r²SCAN+U predicts that monoclinic WO2 (tungsten(IV) oxide) in No. 4 has a computed hydrostatic band-gap deformation potential (∂Eg/∂ ln V) of 2.17 eV, a band gap pressure coefficient of -9.0 meV per GPa and a computed volume deformation potential of the minimum direct band gap of 2.93 eV.
r²SCAN+U predicts that triclinic Ca7Fe8LiO48Te8 in No. 1 has a computed hydrostatic band-gap deformation potential (∂Eg/∂ ln V) of 0.63 eV, a band gap pressure coefficient of -7.3 meV per GPa and a magnetic moment enhancement for a volume increase of 1% of 0.15 %.
r2SCAN meta-GGA predicts that OsIrSiP7 in Pc has a computed hydrostatic band-gap deformation potential (∂Eg/∂ ln V) of -0.08 eV, a band gap pressure coefficient of 0.5 meV per GPa and a computed volume deformation potential of the minimum direct band gap of -0.66 eV.